First-principles data

Crystal & Symmetry & System & Method & D(E) averaged from about 0.4 eV below to about 0.4 eV above EF [states/eV per atom] \\
\hline
TiAl6 & #12 & neutral aluminum monovacancy (next to 10 Al and 2 Ti), 56-site supercell & hybrid DFT (HSE06) & 0.482 \\